First-principles data

Calculations on the Li-vacancy pair (Li_Mg–V_O) in MgO in No. 225 (charge -1, atom: Li with 5 O at 2.08 to 2.17 Å, part of the defect) with HSE06 ΔSCF on r²SCAN geometries (remark: such values missed their lab check, which had only other elements) yield a Li 1s core-level binding energy shift relative to substitutional Li on the Mg site in charge state -1 of -0.34 eV.

With r²SCAN ΔSCF, we obtain for the Si-Li pair (Si_Ge–Li_i) in α-Ge (at the measured lattice, charge +1, atom: Li with 9 Ge at 2.53 to 2.85 Å and 1 Si at 2.86 Å, part of the defect) (remark: such values missed their lab check, which had only other elements; one k-point can split like atoms by about 0.3 eV) a ΔEB(Li 1s) relative to Li_i (q = +1) of -0.02 eV, a Li 1s initial-state CLS vs. Li_i (q = +1) of -0.01 eV and a final-state component of the Li 1s CLS (vs. Li_i with q = +1) of -0.01 eV.

With PBEsol ΔSCF on r²SCAN geometries, we obtain for B on Ga's site next to Li on Ga's site in wurtzite GaN in P63mc (charge -2, atom: Li with 4 N at 2.01 to 2.14 Å, part of the defect) (remark: such values missed their lab check, which had only other elements) a Li 1s core-level binding energy shift relative to substitutional Li on the Ga site in charge state -2 of 0.25 eV.